When NaTi2O3 (space group P-3m1, trigonal) is calculated with DFT-r2SCAN, the cell volume per atom is 10.4 Å3/atom.
When a (001)-oriented surface of CaY6ThC10 (space group P2/m, monoclinic) is calculated with RPBE, the adsorption energy of atomic nitrogen at the GGA-RPBE level is -0.98 eV.
When MgZn2Cl6 (space group C2/c, monoclinic) is calculated with r²SCAN+rVV10, the density is 2.99 g/cm^3, the decomposition energy (negative if stable) is 24 meV per atom and the cohesive energy per atom is 3.12 eV/atom.
We ran a calculation of effective masses (r²SCAN on HSE06's structure, without spin-orbit coupling) on stillwellite-type BaBAsO5 and found that its depth of the highest opposite-spin valence state below the valence band maximum is 0.00 eV.
When Ag16Cd7Mn2Sn7Te24S6I2 (space group Cm) is calculated with DFT-HSE06, the calculated band-gap energy is 0.74 eV.
We ran DFT-r2SCAN on Ni2IrPt (space group P4/mmm) and found that its calculated band-gap energy is 0.00 eV.
We ran r²SCAN+rVV10 on Rb3Al11O18 (space group P21/m, monoclinic) and found that its shear modulus is 44 GPa and its Young's modulus is 116 GPa.
When Ni4MnRe2As4TeO26 (space group P3, trigonal) is calculated with r²SCAN+U+rVV10, the ΔH_f is -1.49 eV/atom.